Calculated properties

Formula & Space group & System & Functional & Remark & Result \\
\hline
tetragonal Na₃V₆N₁₁ & P4bm & +3.6% biaxial strain in the (100) plane & PET-MAD-S 1.6 (machine-learned potential) & - & ΔE vs. the undeformed cell 10.89 meV/atom; average in-plane stress (tensile positive) 3.473 GPa \\
zinc-blende CdSe & F-43m & +0.75% shear strain between [001] and [110] & TPSS & - & ΔE vs. the undeformed cell 0.111 meV/atom; τ 0.161 GPa \\
monoclinic PtCoNi₂Si₄ & Pm & +1.6% uniaxial strain along [010] & GFN1-xTB (tight binding) & doubtful: it relaxed to a cell whose proportions differ from the given one's by over 8% & ΔE vs. the undeformed cell 1.016 meV/atom; uniaxial stress (tension positive) 1.276 GPa \\
orthorhombic Ta₂O₅ & Cmmm & -1.2% biaxial strain in the (001) plane & PET-MAD-S 1.6 (machine-learned potential) & - & ΔE vs. the undeformed cell 7.129 meV/atom; average in-plane stress (tensile positive) -7.105 GPa \\
monoclinic Pd₃HgCd₃Sn & Pm & +2% biaxial strain in the (100) plane & PBE & doubtful & ΔE vs. the undeformed cell 6.467 meV/atom \\
monoclinic ordered Ta₀.₂₅Nb₀.₇₅P & C2 & -1.5% biaxial strain in the (001) plane & PET-OMat-S (machine-learned potential) & - & ΔE vs. the undeformed cell 10.47 meV/atom; average in-plane stress (tensile positive) -7.021 GPa \\
tetragonal KLaTi₂O₆ & I4̄2m & +3% biaxial strain in the (001) plane & PET-OMat-S (machine-learned potential) & - & ΔE vs. the undeformed cell 19.03 meV/atom; average in-plane stress (tensile positive) 8.025 GPa \\
Si7C4Ge3 & Imm2 & -1.5% biaxial strain in the (001) plane & MACE-MPA-0 (machine-learned potential) & doubtful: it relaxed to a cell whose proportions differ from the given one's by over 8% & ΔE vs. the undeformed cell 2.967 meV/atom; average in-plane stress (tensile positive) -2.242 GPa \\
orthorhombic Rb₂Pd₃Te₄ & Fddd & +3% uniaxial strain along [100] & MACE-MPA-0 (machine-learned potential) & - & ΔE vs. the undeformed cell 1.447 meV/atom; uniaxial stress (tension positive) 0.507 GPa \\
4H-SiC & P6₃mc & -1% biaxial strain in the (11-20) plane & EDIP (force field) & - & ΔE vs. the undeformed cell 3.192 meV/atom; average in-plane stress (tensile positive) -4.961 GPa \\
GaS & - & 2D form, +6% uniaxial strain in its plane, at right angles to a shortest lattice vector & PBEsol & - & ΔE vs. the undeformed cell 23.75 meV/atom; σ2D (uniaxial, tensile positive) 4.490 N/m \\
monoclinic ordered Sc₀.₇₅In₀.₂₅N & C2/m & -1% biaxial strain in the (001) plane & PET-MAD-S 1.6 (machine-learned potential) & - & ΔE vs. the undeformed cell 2.939 meV/atom; average in-plane stress (tensile positive) -4.163 GPa \\
CdTiCl6 & - & sheet, +2.4% biaxial strain in its plane & PET-OMat-S (machine-learned potential) & - & ΔE vs. the undeformed cell 3.839 meV/atom; average in-plane stress (tensile positive) 0.541 N/m \\
monoclinic AlNbO4 & C2/m & +3.6% shear strain between [001] and [010] & MACE-MPA-0 (machine-learned potential) & - & ΔE vs. the undeformed cell 3.523 meV/atom; τ 2.547 GPa \\
monoclinic ordered Ga₀.₅Al₀.₅N & Cm & +0.5% uniaxial strain along [010] & MACE-MPA-0+D3(BJ) (machine-learned potential) & - & ΔE vs. the undeformed cell 0.258 meV/atom; uniaxial stress (tension positive) 1.451 GPa \\
monoclinic ordered Mg₀.₆Zn₀.₄O & C2/m & +1.5% uniaxial strain along [001] & rigid-ion Morse (force field) & - & ΔE vs. the undeformed cell 1.832 meV/atom; uniaxial stress (tension positive) 4.214 GPa \\
orthorhombic TiAl₂ & Cmmm & -1.5% biaxial strain in the (001) plane & EAM (force field) & - & ΔE vs. the undeformed cell 1.891 meV/atom; average in-plane stress (tensile positive) -1.228 GPa \\
orthorhombic GeSiCSn & Pmn2₁ & -2% uniaxial strain along [001] & LDA & - & ΔE vs. the undeformed cell 2.982 meV/atom; uniaxial stress (tension positive) -2.677 GPa \\
CdZnSSe & P3m1 & +1% biaxial strain in the (0001) plane & PBEsol+U & - & ΔE vs. the undeformed cell 1.354 meV/atom; average in-plane stress (tensile positive) 0.974 GPa \\
hexagonal SrAgAs & P6₃/mmc & +2.4% uniaxial strain along [1-100] & LDA & - & ΔE vs. the undeformed cell 4.492 meV/atom; uniaxial stress (tension positive) 2.735 GPa \\
WMoS2Se2 & P3m1 & -1.2% biaxial strain in the (0001) plane & PET-OMat-S+D3(BJ) (machine-learned potential) & - & ΔE vs. the undeformed cell 4.113 meV/atom; average in-plane stress (tensile positive) -3.010 GPa \\
TaWC2 & P4/mmm & -1.2% biaxial strain in the (001) plane & SevenNet-l3i5 (machine-learned potential) & - & ΔE vs. the undeformed cell 6.405 meV/atom; average in-plane stress (tensile positive) -8.150 GPa \\
monoclinic ordered In₀.₅Ga₀.₅S₀.₁₂₅Se₀.₈₇₅ & Pm & +2.4% uniaxial strain along [010] & PBE+D3(BJ) & - & ΔE vs. the undeformed cell 2.911 meV/atom; uniaxial stress (tension positive) 1.484 GPa \\
Sb2SSeTe & R3m & +0.75% biaxial strain in the (0001) plane & PBE+D3(BJ) & - & ΔE vs. the undeformed cell 0.807 meV/atom; average in-plane stress (tensile positive) 0.649 GPa \\
trigonal ordered W₀.₇₅Mo₀.₂₅SSe & P3m1 & -1% biaxial strain in the (0001) plane & PET-OMat-S+D3(BJ) (machine-learned potential) & - & ΔE vs. the undeformed cell 2.913 meV/atom; average in-plane stress (tensile positive) -2.528 GPa \\
cubic perovskite SrNbO₃ & Pm3̄m & +1.2% biaxial strain in the (001) plane & WC & doubtful: it includes the strain energy of another functional's geometry & ΔE vs. the undeformed cell 11.65 meV/atom \\
GeBi2Sb2Te7 & P3m1 & +3% biaxial strain in the (0001) plane, other dimensions held & rev-vdW-DF2 & - & ΔE vs. the undeformed cell 15.57 meV/atom; average in-plane stress (tensile positive) 2.431 GPa \\
tetragonal Cd₂PtZn & P4/mmm & -3.6% biaxial strain in the (001) plane, other dimensions held & MACE-MPA-0 (machine-learned potential) & - & ΔE vs. the undeformed cell 25.77 meV/atom; average in-plane stress (tensile positive) -6.967 GPa \\
Pt2IrNiSi4 & Pm & +1.5% uniaxial strain along [001] & PET-MAD-S 1.6 (machine-learned potential) & - & ΔE vs. the undeformed cell 1.949 meV/atom; uniaxial stress (tension positive) 2.923 GPa \\
orthorhombic ordered Cd₀.₂₅Zn₀.₇₅S₀.₅Te₀.₅ & Cmm2 & +1% uniaxial strain along [001] & Stillinger-Weber (force field) & - & ΔE vs. the undeformed cell 0.460 meV/atom; uniaxial stress (tension positive) 0.584 GPa \\
Si3Ge2Sn & Imm2 & +2.4% biaxial strain in the (001) plane, other dimensions held & PBEsol & - & ΔE vs. the undeformed cell 13.02 meV/atom; average in-plane stress (tensile positive) 3.669 GPa \\
N-phase NaNbO₃ & - & -1.5% uniaxial strain along [0001] & PBE & - & ΔE vs. the undeformed cell 1.485 meV/atom; uniaxial stress (tension positive) -2.378 GPa \\